DFT results

crystal & symmetry & system & method & remark & result \\
\hline
HZO (HfZrO$_4$) & Pc & $\mathrm{Pt_{Hf}}$, total magnetic moment 1 μB for q = -1 and 0 μB for q = -2, metastable configuration at q = -1 & DD-r²SCAN + one-dimensional multiphonon theory with HSE06 coupling & the host also self-traps holes; from an extrapolated curve; other routes probably dominate; near or past the s-wave limit, so it only shows fast capture; depends on where the coupling is taken; such values missed their lab check badly, and real capture can be far faster & hole capture cross section by direct multiphonon emission at 300 K for the defect in charge state -2 3.2e-18 cm² \\
β-silicon nitride & P6$_3$/m & ($\mathrm{V_{N}}$ + $\mathrm{Si_{N}}$) complex, on N bonded to 3 Si at 1.73 Å on average and N bonded to 3 Si at 1.74 Å on average, magnetization 1 μB per cell at charge +3 and 0 μB per cell at charge +2 & DD-r²SCAN + one-dimensional multiphonon theory with HSE06 coupling & the pair isn't bound at some charges; the repulsion is overstated; such values missed their lab check badly, and real capture can be far faster & hole capture cross section by direct multiphonon emission at 300 K for the defect in charge state +2 5.4e-22 cm² \\
wurtzite gallium nitride & P6$_3$mc & $\mathrm{N_{Ga}}$, total magnetic moment 1 μB for q = -1 and 2 μB for q = -2 & HSE06 + one-dimensional multiphonon theory & the spin is unsure; from an extrapolated curve; other routes probably dominate; such values missed their lab check badly, and real capture can be far faster & hole capture cross section by direct multiphonon emission at 300 K for the defect in charge state -2 2.4e-23 cm²; hole capture cross section by direct multiphonon emission at 150 K for the defect in charge state -2 8.3e-24 cm²; hole capture cross section by direct multiphonon emission at 450 K for the defect in charge state -2 1.8e-22 cm²; C$_p$ (300 K, direct multiphonon capture, defect charge q = -2 before capture) 2.5e-16 cm³/s; thermal activation energy of σ$_p$ near 300 K, hole capture by the defect in charge state -2 0.09 eV \\
quartz (silica) & P3$_2$21 & $\mathrm{V_{Si}}$, total magnetic moment 0 μB for q = 0 and 1 μB for q = -1, metastable configuration at q = 0 & HISS + one-dimensional multiphonon theory with HSE06 coupling & may be a broken-symmetry spin state; one charge is never the lowest (negative U); one vibration describes it poorly; the carrier changes its orbital on the way; from an extrapolated curve; other routes probably dominate; such values missed their lab check badly, and real capture can be far faster & hole capture cross section by direct multiphonon emission at 300 K for the defect in charge state -1 1.1e-19 cm² \\
monoclinic hafnium oxide & P2$_1$/c & ($\mathrm{V_{O}}$ + $\mathrm{F_{O}}$) complex, O sites with 4 Hf ligands, mean bond length 2.20 Å, and 3 Hf ligands, mean bond length 2.08 Å, net spin moment 1 μB when the charge is +2 and 0 μB when it is +1, metastable geometry at charge +2 & HSE06 + one-dimensional multiphonon theory & the pair isn't bound at some charges; other routes probably dominate; such values missed their lab check badly, and real capture can be far faster & direct multiphonon electron capture cross-section at 300 K, charge state +2 4.6e-18 cm²; direct multiphonon electron capture cross-section at 150 K, charge state +2 1.1e-18 cm²; direct multiphonon electron capture cross-section at 450 K, charge state +2 2.1e-17 cm²; direct multiphonon electron capture coefficient at 300 K for the defect in charge state +2 4.3e-11 cm³/s; E$_a$ of the electron capture cross section around 300 K, defect initially in charge state +2 0.08 eV \\
monoclinic gallium oxide & - & $\mathrm{Mn_{Ga}}$, Ga site type: 6 × O at mean 2.00 Å, spin polarization 4 μB at q = 0 and 5 μB at q = -1 & DD-r²SCAN + one-dimensional multiphonon theory with HSE06 coupling & depends on where the coupling is taken; such values missed their lab check badly, and real capture can be far faster & direct multiphonon electron capture cross-section at 300 K, charge state 0 7.8e-16 cm² \\
CuAu-I ordered In₀.₅Ga₀.₅As & P4̄m2, No. 115 & technetium substitutional on gallium, spin-polarized, total moment 1 μB at charge state +1 and 0 μB at charge state 0 & HISS + one-dimensional multiphonon theory with HSE06 coupling & other routes probably dominate; such values missed their lab check badly, and real capture can be far faster & hole capture cross section by direct multiphonon emission at 300 K for the defect in charge state 0 3.5e-19 cm² \\
IGZO (InGaZnO$_4$) & P2/m & ($\mathrm{V_{O}}$ + $\mathrm{Al_{Ga}}$) complex, cation-ordered model, O sublattice site surrounded by 1 Ga + 3 In at 2.15 Å on average, spin moment 1 μB at charge +1 and 0 μB at charge 0, higher-energy local minimum at charge 0 & r²SCAN + one-dimensional multiphonon theory with HSE06 coupling & one charge is never the lowest (negative U); the pair isn't bound at some charges; one charge would lose its carrier to a band; other routes probably dominate; such values missed their lab check badly, and real capture can be far faster & hole capture cross section by direct multiphonon emission at 300 K for the defect in charge state 0 3.6e-22 cm² \\
4H-silicon carbide & P6$_3$mc & ($\mathrm{V_{Si}}$ + $\mathrm{F_{C}}$) complex, hk configuration, Si(h) and C(k) sites, total magnetic moment 1 μ_B for q = +2 and 2 μ_B for q = +1 & HISS + one-dimensional multiphonon theory with HSE06 coupling & may be a broken-symmetry spin state; such values missed their lab check badly, and real capture can be far faster & hole capture cross section by direct multiphonon emission at 300 K for the defect in charge state +1 9.9e-22 cm² \\
monoclinic zirconia & P2$_1$/c & $\mathrm{Te_{O}}$, O site type: 3 × Zr at mean 2.09 Å, spin polarization 0 μB at q = +8 and 1 μB at q = +7 & HSE06 + one-dimensional multiphonon theory & it has rearranged away from the named sites; one charge is never the lowest (negative U); an unsure charge correction; one vibration describes it poorly; other routes probably dominate; such values missed their lab check badly, and real capture can be far faster & direct multiphonon electron capture cross-section at 300 K, charge state +8 3.4e-19 cm²; direct multiphonon electron capture cross-section at 150 K, charge state +8 3.1e-19 cm²; direct multiphonon electron capture cross-section at 450 K, charge state +8 7.1e-19 cm²; direct multiphonon electron capture coefficient at 300 K for the defect in charge state +8 2.2e-12 cm³/s; E$_a$ of the electron capture cross section around 300 K, defect initially in charge state +8 0.03 eV \\
C & Fd-3m & Os on C's site, net spin 1 μB at charge +1 and 0 μB at charge 0 & r²SCAN + one-dimensional multiphonon theory with HSE06 coupling & one charge would lose its carrier to a band; other routes probably dominate; such values missed their lab check badly, and real capture can be far faster & hole capture cross section by direct multiphonon emission at 300 K for the defect in charge state 0 1.6e-22 cm² \\
wurtzite zinc oxide & P6$_3$mc & $\mathrm{Mn_{Zn}}$, total magnetic moment 4 μB for q = +1 and 5 μB for q = 0 & DD-r²SCAN + one-dimensional multiphonon theory with HSE06 coupling & the carrier changes its orbital on the way; other routes probably dominate; such values missed their lab check badly, and real capture can be far faster & direct multiphonon electron capture cross-section at 300 K, charge state +1 8.8e-18 cm² \\